Simulation summary

At the r2SCAN+rVV10 level, the band of the Si-H stretch of SiH bonded to three Si (the higher in wavenumber of 2 such; one mode per cell) at the reacting site after the step Si-H* + SiMe3(NMe2) → Si-SiMe3* + HNMe2 on H/Si(110) at 1 ML coverage (one H atop each surface Si) (lateral cell size 1.3 nm²) (remark: the product may have lower forms) shows a mean bond length ⟨r⟩ of the stretching bonds of 1.486 angstrom and a longitudinal interatomic force constant (Cartesian IFC) of the bond of 16.4 eV/Å². According to CCSD(T)//ωB97X-D3(BJ), the gas-phase insertion RhCl(CO)2 + SiH2 → Rh(SiH2Cl)(CO)2 (remark: the same calculation in ωB97M-V missed its lab check on transition metals' reaction enthalpies; the bond is only partly broken in the product) has an enthalpy change from reactants to products at 298 K of -302.4 kJ mol⁻¹. According to r2SCAN+rVV10, the reaction Mo(CO)6 → Mo(CO)5* + CO at a full inhibitor layer of pivalic acid (bound by tBuCOOH + OH* → C5H9O2* + H2O; 3.6 per nm²), less one molecule per cell, on amorphous Al2O3 with 7.2 OH per 100 Å² of surface (lateral cell area: 1.11 nm²) (remark: one patch of a glass that a learned potential made; the slab has a lower form) has a reacting Mo-O distance at the transition state of 2.89 angstrom and a reacting Mo-C distance at the transition state of 3.24 angstrom. According to rev-vdW-DF2, PF2O on Ru(0001) (remark: this method missed its lab check) has a formation energy with H2O(g), PH3(g), HF(g) and H2(g) as reference species of -3.19 eV. According to HSE06 on r2SCAN+rVV10 geometries, Ce-doped antipolar orthorhombic Pbca ZrO2 with 6.25% of the cation sites occupied by Ce (εxx = εyy = -2% referred to the polar phase's (111) plane, this phase's own lowest-energy orientation, one SQS realization, Zr30Ce2O64) (remark: not checked against measurements) has an energy difference from the polar Pca2_1 film, E − E_film(Pca2_1) of -5.6 meV per formula unit. At the CCSD(T)//PBE0-D3(BJ) level, the gas-phase reaction B(NHMe)3 → BH(NHMe)2 + HN=CH2 (remark: not checked against measurements) shows a single-step enthalpy barrier at 298 K of 317.2 kJ mol⁻¹. According to r2SCAN+rVV10, epitaxial Re strained to the in-plane lattice of Ag(100) (2 ML) has a WF of 4.41 eV, a closest film–substrate contact to Ag, first film layer of 2.98 angstrom, a mean Bader charge per first-layer atom of 0.11 e, a top-layer spin magnetic moment per atom (Hirshfeld, absolute value) of 0.00 μ_B and an Ed − EF of the surface layer of -0.65 eV. According to HSE06-D3(BJ)//r2SCAN+rVV10, the ligand transfer O* + CCl4 → O-CCl3* + Cl*, which hands Cl to a top Sn atom (originally bonded to 5 O) on bare rutile SnO2(110) (1.29 nm² cell) (remark: not checked against measurements; sensitive to the slab's thickness) has an initial-state adsorption energy E_ads (negative values indicate binding) of -0.93 eV and an energy of reaction at the most stable site found, referenced to the separated reactants of -2.70 eV. At the r2SCAN level, an O atom (bonded to 2 Ga and 2 Zn; 3.18 Å from the defect) at an O vacancy holding two H (charge +2; as one H on metal and a hydroxyl; the missing O was bonded to 2 Ga and 1 Zn; nearest metals Ga at 1.8 Å, Ga at 1.9 Å, Zn at 2.3 Å, Zn at 2.7 Å and Zn at 3.6 Å) in amorphous Ga-Zn-O with Ga:Zn = 1:2 (remark: such values missed their lab check; a learned potential made the glass) shows a ¹⁷O quadrupole coupling C_Q (eQV_zz/h) of -1.37 MHz and a η (EFG) of 0.66. At the r2SCAN level, the (211) twin grain boundary of β-Sn (remark: r2SCAN puts another bulk phase lower; a lower structure may exist; may depend on the cell's size) shows a minimum Sn-Sn distance of 3.00 angstrom. At the ωB97M-V//ωB97X-D3(BJ) level, gaseous CH3CF3 (name: 1,1,1-trifluoroethane) shows an E(cation, optimized) − E(cation, neutral geometry) of -1.33 eV. According to r2SCAN molecular dynamics, the recoil ejection of Cl from the surface of Si0.5Ge0.5(100)-(2×1), with one H on each dimer atom, then modified (H replaced by Cl: 6.5 per nm²) (PKA: outermost Cl with 1 Cl–Ge bond to the surface, direction: outward normal, cell: 1.22 nm², temperature: 0 K) (remark: not checked against measurements) has a threshold recoil energy Eth of 3.94 eV and a ratio of threshold recoil energy to frozen-atom removal energy of 1.11. According to B3LYP-D4/C-PCM, the second transition state in the aqueous cleavage of the Si-O bond of Si(OH)3-OAl(OH)3⁻ (a cluster model of a silicate of Al) by water (3 further explicit waters, in pure water, associative path; at this point: Si-O breaks) has an internuclear distance of the scissile Si–O bond to the leaving group of 2.254 angstrom and an imaginary-mode frequency νi (magnitude) of 146 1/cm. According to optB88-vdW//rev-vdW-DF2, SiH3CH3 on Cu(111) (remark: the same calculation in rev-vdW-DF2 missed its lab check) has an adsorbate binding energy (negative = attractive) of -0.30 eV and an E_f [CH4(g)/SiH4(g)/H2(g) reference] of -0.06 eV. According to rev-vdW-DF2, *CH2C → *CHC + *H on the Al/Rh-terminated RhAl(110) facet (remark: not checked against measurements) has a reaction energy at infinite separation of the adsorbed species of -0.06 eV. At the optB88-vdW//rev-vdW-DF2 level, the reaction Mo(cyclo[CCHCHCHCHCH])* → Mo* + cyclo[CCHCHCHCHCH]* on Mo/N-terminated β-Mo2N(001) (remark: the same calculation in rev-vdW-DF2 missed its lab check) shows a transition-state energy relative to the adsorbed reactant of 0.77 eV. At the r2SCAN-D4//ωB97X-D3(BJ) level, the gas-phase dissociative electron attachment e⁻ + 4-FC6H4NH2 → C6H6N (SMILES Nc1cc[c]cc1) + F⁻ (parent molecule: 4-fluoroaniline) (remark: not checked against measurements) shows a thermodynamic threshold energy at 0 K of 2.01 eV. At the r2SCAN level, carbon in an interstitial position in aluminum nitride (net spin moment: 1 μB for charge -1, 0 μB for charge -2, metastable defect configuration for charge -2) (remark: such values missed their lab check) shows a full width at half maximum of the emission band at 0 K for hole capture at charge -2 of 0.55 eV. According to optB88-vdW//r2SCAN+rVV10, the reaction [C4H10O3P]* + Mo(PhEt)2 → [C4H10O3P]Mo(PhEt)* + PhEt (Mo(PhEt)2 = bis(ethylbenzene)molybdenum) at a full inhibitor layer of butylphosphonic acid (bound by BuPO3H2 → PC4H10O3* + ½ H2; 5.9 per nm²), less one molecule per cell, on Mo (110), bare (lateral cell area: 1.54 nm²) (remark: not checked against measurements; from a constrained structure, not a true saddle; its electronic state is in doubt; the reference layer relaxed to a lower form) has a transition-state energy relative to the separated reactants of 4.54 eV and an activation energy Ea referenced to the adsorbed state of 5.31 eV. According to r2SCAN+rVV10, monoclinic (P21/c) HfO2 with Ca on 3.12% of the cation sites and compensating vacancies on 1.56% of the O sites (clamped to the polar phase's (001) plane at +3% biaxial strain, in its own lowest orientation, one quasi-random Hf31CaO63 cell) (remark: not checked against measurements) has a shortest lattice parameter of the pseudocubic cell of 5.086 angstrom, an intermediate axis length of the pseudocubic unit cell of 5.172 angstrom and a pseudocubic long-axis length of 5.392 angstrom. At the PBE0-D3(BJ) level, the gas-phase reaction Zr(NEt2)(OMe)3 → Zr(OMe)3 + NEt2 (remark: not checked against measurements) shows a bond dissociation energy at 298 K (as an enthalpy) of 337.9 kJ mol⁻¹ and an entropy change of the reaction at 298 K and 1 bar of 195 J/(mol K). According to ωB97M-V//ωB97X-D3(BJ), dissociative electron attachment to gas-phase SiF4(NH3) producing SiF4⁻ and NH3 (remark: not checked against measurements) has a thermodynamic threshold energy at 0 K of 0.68 eV. According to PBEsol, Ti-doped antipolar orthorhombic Pbca Hf0.5Zr0.5O2 with 6.25% of the cation sites occupied by Ti (εxx = εyy = -3% referred to the polar phase's (111) plane, this phase's own lowest-energy orientation, one SQS realization, Hf15Zr15Ti2O64) (remark: not checked against measurements) has a calculated VBM–CBM gap (counting any defect levels) of 3.14 eV. According to LC-ωPBE-D3(BJ)/SMD//B3LYP-D4 with no outer waters and a literature proton hydration energy, the aqueous equilibrium [Al(HSO4)(H2O)5]²⁺ ⇌ [Al(SO4)(H2O)5]⁺ + H⁺ (ligand, in any protonation state: sulfate) (remark: the same calculation in ωB97M-V/SMD missed its lab check; the method's mean absolute error on like measurements is 4.1 log units) has an ionisation constant pKa at 25 °C of -7.9. According to PBE0-D3(BJ)/SMD//B3LYP-D4 with no outer waters, the aqueous conversion of [SnF(H2O)3]⁺ (distorted seesaw, singlet) to [SnF(H2O)4]⁺ (square pyramidal, singlet) (balancing H2O in the liquid state) (remark: not checked against measurements) has a ΔG°(25 °C) of 8.9 kJ mol⁻¹. According to optB88-vdW//rev-vdW-DF2, SiCl2I* dissociation to SiClI* + Cl* over Si-terminated HfSi(210) (lattice constants b < c < a) (remark: the same calculation in rev-vdW-DF2 missed its lab check) has a transition-state energy relative to the adsorbed reactant of 0.09 eV. According to rev-vdW-DF2, cyclo[CH2CH2CH2CHCH2CH2CHCH]* → cod* + H* on Rh(211) (cod: 1,5-cyclooctadiene) (remark: not checked against measurements) has a reaction energy at infinite separation of the adsorbed species of -0.47 eV. According to HSE06-D3(BJ) on r2SCAN+rVV10 geometries, a parallel two-layer stack of PtSe2 on ZrS2 during interlayer slip from the AbC AbC state to the AbC BcA state (site letters run upward, cations lowercase and anions uppercase, layers constrained to equal in-plane lattice constants) (remark: not checked against measurements) has a Δ(V_vac,top − V_vac,bottom) of 65.5 mV and a switchable P_2D (half the absolute change in vertical dipole per area) of 0.290 pC/m. At the HSE06 level, an O vacancy near the interface of SiO2 on the polar faces of GaN (4.8 Å into amorphous SiO2 from interface 2 (N face, (000-1), of GaN), site bonded to 2 Si, EF at the GaN VBM, relative to O2 molecules) (remark: one site in one model; a nearby site is lower; a lower state of another sort isn't counted; not checked against measurements) shows a defect formation energy in charge state +2 of 2.98 eV. According to r2SCAN+rVV10, tetragonal (P42/nmc) Hf0.5Zr0.5O2 with Gd on 3.12% of the cation sites and Ta on 3.12% of the cation sites (stress-free, one quasi-random Hf15Zr15GdTaO64 cell) (remark: this method missed its lab check; the cell is held, and may deform if free; functionals disagree widely) has a one third of the trace of the static dielectric tensor at fixed strain of 71.4, a minimum principal value of the static relative permittivity tensor at fixed strain of 18.3, an intermediate principal static dielectric constant at constant strain of 92.5 and an ε_max^S (static, largest principal value) of 103.3. According to HISS, H_i in a-In-Ga-Zn-O (In:Ga:Zn = 1:4:1) (avg. over sites) (remark: a learned potential made the glass; leaves out levels buried in the valence band, so may be too shallow) has a filled Kohn-Sham level of H relative to the conduction band minimum, charge -1 of -3.30 eV. According to r2SCAN, an O atom (bonded to 2 Ga and 1 Zn; 2.78 Å from the defect) at interstitial H (charge -1; as H on metal; nearest metals Ga at 1.6 Å, In at 2.4 Å, Zn at 2.9 Å, Ga at 2.9 Å and Ga at 3.0 Å) in amorphous 1:3:6 indium-gallium-zinc oxide (remark: such values missed their lab check; a learned potential made the glass; usually not the lowest form at this charge) has a ¹⁷O quadrupole coupling C_Q (eQV_zz/h) of 5.37 MHz and a η (EFG) of 0.26.